- ScGe2InTe5 (P3m1), +0.5% biaxial strain in the (0001) plane: rVV10 unit-cell edge length a 4.300 Å, lattice constant c 17.13 Å, ρ_calc 5.708 g cm⁻³, mean nearest-neighbor separation 2.953 Å, d_min(Ge–first shell) 2.971 Å, first-shell Ge bond distance (max.) 3.143 Å
- bcc elemental iron, +3% biaxial strain in the (111) plane: GGA-PBEsol unit-cell edge length a 2.826 Å, ρ_calc 8.228 g cm⁻³, mean nearest-neighbor separation 2.373 Å, d_min(Fe–first shell) 2.373 Å, first-shell Fe bond distance (max.) 2.472 Å, strain along the (111) plane normal -1.591 % [experiment: unstrained Fe (Im-3m): a = 2.87 Å (approximate), density = 7870 kg/m³, or 7.87 g/cm³ (at STP)]
- CuMn2BiSe4 (Cm), +1% uniaxial strain along [010]: GGA-PBEsol unit-cell edge length a 13.95 Å, cell length b 4.161 Å, lattice constant c 6.629 Å, ρ_calc 6.043 g cm⁻³, mean nearest-neighbor separation 2.460 Å, d_min(Cu–first shell) 2.396 Å
- MgCd2ZnS4 (Pmmm), at 9 GPa: GGA-PBE unit-cell edge length a 3.670 Å, cell length b 5.187 Å, lattice constant c 7.329 Å, ρ_calc 5.271 g cm⁻³, mean nearest-neighbor separation 2.579 Å, d_min(S–first shell) 2.561 Å
- GaSb (gallium(III) antimonide) (I-4m2), at 0.5 GPa: r²SCAN unit-cell edge length a 5.452 Å, lattice constant c 3.124 Å, ρ_calc 6.848 g cm⁻³, mean nearest-neighbor separation 2.836 Å, d_min(Ga–first shell) 2.836 Å, first-shell Ga bond distance (max.) 3.124 Å [experiment: GaSb (F-43m) at ambient pressure: density = 5.6137 g/cm³ (single crystal, 298 K)]
- W2MoN3 (P-6m2): GGA-PBEsol unit-cell edge length a 2.847 Å, lattice constant c 8.598 Å, ρ_calc 13.91 g cm⁻³, mean nearest-neighbor separation 2.161 Å
- BaSrRu2O6 (Imm2), +1.6% biaxial strain in the (001) plane: GGA-PBE unit-cell edge length a 5.753 Å, cell length b 8.125 Å, lattice constant c 5.629 Å, ρ_calc 6.602 g cm⁻³, mean nearest-neighbor separation 2.141 Å, d_min(Ru–first shell) 2.019 Å
- NbMoO5 (Amm2), -0.75% biaxial strain in the (001) plane: GGA-PBEsol unit-cell edge length a 3.767 Å, cell length b 3.804 Å, lattice constant c 12.99 Å, ρ_calc 4.797 g cm⁻³, mean nearest-neighbor separation 1.885 Å, d_min(Nb–first shell) 1.804 Å
- K2TaNbO6 (P4/mmm), -0.5% biaxial strain in the (110) plane: GGA-PBEsol unit-cell edge length a 3.985 Å, lattice constant c 7.937 Å, ρ_calc 5.904 g cm⁻³, mean nearest-neighbor separation 2.151 Å, d_min(K–first shell) 2.805 Å, first-shell K bond distance (max.) 2.830 Å
- Lu3Co6Si2 (Im-3m): GGA-PBE unit-cell edge length a 8.616 Å
- BaCo2Bi2O (P4/mmm), -1.5% biaxial strain in the (001) plane: GGA-PBE unit-cell edge length a 3.777 Å, lattice constant c 9.427 Å, ρ_calc 8.509 g cm⁻³, mean nearest-neighbor separation 2.517 Å, d_min(Co–first shell) 1.889 Å, first-shell Co bond distance (max.) 1.889 Å
- CoCuAl2 (P4/mmm), -3% uniaxial strain along [001]: GGA-PBE unit-cell edge length a 2.920 Å, lattice constant c 5.828 Å, ρ_calc 5.896 g cm⁻³, mean nearest-neighbor separation 2.503 Å, d_min(Al–first shell) 2.478 Å, first-shell Al bond distance (max.) 3.087 Å